First-principles data

formula & symmetry & system & functional & remark & result \\
\hline
Ca2Pd6Ge3 & #189 & - & PET-OMAD-S (machine-learned potential) & without LO-TO splitting & highest zone-center phonon frequency 244 cm-1 \\
kieserite-type H2MnSeO5 & - & - & TASK & not the ground state & largest spin moment on one atom 4.653 μB \\
Cs5AuP2 & #166 & - & PBEsol & doubtful & static dielectric constant 18.8 \\
LaNi2Al3 & #191 & Y replacing La (Y_La), sublattice concentration 1/9 & PET-OMat-S (machine-learned potential) & - & substitution energy -0.17 eV \\
YScCu2O4 & #164 & Ag replacing Cu (Ag_Cu), sublattice concentration 1/8 & AM05 & doubtful: it includes the strain energy of another functional's geometry & substitution energy 0.47 eV \\
Rb3GaF6 & P-1 & Cd substituting for Ga, 1 in 4 & PBEsol & - & net spin moment of the cell 1 μB; largest spin moment on one atom 0.200 μB \\
TiNi3Zn2 (110) surface & #123 & 7.7 Å slab & PBEsol & - & work function 4.39 eV \\
GaBN2 & #115 & - & HSE06 & doubtful: the cell and its end members may not have kept one structure & energy of mixing from GaN and BN in the F-43m structure 364.1 meV/atom \\
PdAgZnIn & #216 & - & PBEsol & - & density of states within about 0.2 eV of the Fermi level 0.280 states/eV per atom; mean Fermi velocity 12.44 10⁵ m/s; shear modulus (Hill average) 20.93 GPa; Young's modulus (Hill average) 59.51 GPa; elastic constant C11 132.2 GPa; elastic constant C12 123.0 GPa \\
InGaAl2N4 & #121 & neutral In vacancy defect (Vac_In), supercell size: 40 atoms & PBEsol & - & net spin moment of the cell 3 μB; largest spin moment on one atom 0.481 μB \\
V8AlGe2 (100) surface & #12 & 10.8 Å slab & HSE06 & - & work function 4.03 eV \\
BaScIrO6 & P312 & (11-20) surface, 10.6 Å film & r2SCAN+rVV10 & - & largest spin moment on one atom 1.248 μB \\
Al3P2Sb (010) surface & #44 & 12.1 Å slab & optB86b-vdW & doubtful: it includes the strain energy of another functional's geometry & surface energy 1.08 J/m2 \\
2H-vanadium diselenide & - & 2D form, 3-layer-thick film & r2SCAN+D3(BJ)-ATM & - & ionization energy 5.57 eV \\
Pd4Pt4Si3Ge & #107 & - & PBEsol & - & formation energy -0.63 eV/atom \\
Hf3IrAu2Al3 & #157 & neutral Ir-on-Al antisite (Ir_Al), supercell size: 27 atoms & PBEsol & - & density of states within about 0.4 eV of the Fermi level 0.599 states/eV per atom \\
YPdNiIn & - & (110) slab, approximately 9 Å thick, with Sn on the outermost In sites & HSE06 & - & density of states within about 0.2 eV of the Fermi level 0.420 states/eV per atom \\
Ru2Al3 & #69 & - & r2SCAN & - & density of states within about 0.4 eV of the Fermi level 0.301 states/eV per atom \\
NaLi2Lu3Rh3Sb3 & Imm2 & - & AM05 & doubtful: it includes the strain energy of another functional's geometry & energy of mixing from LiLuRhSb and NaLuRhSb in the F-43m structure 5.319 meV/atom \\
BaMgCu (101) surface & #129 & 7.8 Å slab & PET-OMat-S (machine-learned potential) & - & surface energy 0.45 J/m2 \\
In3Al2NP4 & #8 & neutral In interstitial (In_i), supercell size: 30 atoms & HSE06 & - & calculated widest gap near the Fermi level 0.418 eV; calculated gap between filled and empty levels 0.418 eV; net spin moment of the cell 1 μB \\
NbWCl8 & #5 & - & r2SCAN+D3(BJ) & - & density 3.959 g/cm³; mean distance to the nearest neighbour 2.348 Å; lattice constant a 11.72 Å; lattice constant b 6.621 Å; lattice constant c 8.123 Å; β of the conventional cell 131.8 ° \\
ZrTa2 & P63/mmc & (10-10) surface, 9.6 Å film & MVS & - & density of states within about 0.2 eV of the Fermi level 1.247 states/eV per atom \\
Sc2Te3 (scandium(III) telluride) & #2 & neutral Te vacancy defect (Vac_Te) (site 3 of 6), Sc-rich limit, 40-atom supercell & PBEsol & - & formation energy 0.74 eV \\
HfZr2TiN4 & #99 & Nb replacing Zr (Nb_Zr) (site 1 of 2), sublattice concentration 1/8 & r2SCAN+D3(BJ)+SOC & doubtful: it includes the strain energy of another functional's geometry & substitution energy 1.45 eV \\
Sc2S2Te & Immm & (010) surface, 7.6 Å film & r2SCAN & - & electron affinity 4.13 eV \\
InGa5Se5S & #8 & 2D form, 1 monolayer & HSE06+D3 & - & cleavage energy 0.20 J/m2 \\
HfGe2SiO8 & #12 & Sb replacing Ge (Sb_Ge), sublattice concentration 1/4 & HSE06 & doubtful: it includes the strain energy of another functional's geometry & substitution energy 3.22 eV \\
Ti4CuBi2 & #140 & - & r2SCAN+SOC & doubtful: it includes the strain energy of another functional's geometry & formation energy -0.17 eV/atom \\
B20 PdGa & - & - & N12 & - & density of states within about 0.2 eV of the Fermi level 0.277 states/eV per atom \\
MgCu2 (10-10) surface & #194 & 12.8 Å slab & HISS & doubtful: it includes the strain energy of another functional's geometry & surface energy 1.18 J/m2 \\
Ti3NiAl6 & #38 & - & PBEsol & - & formation energy -0.32 eV/atom \\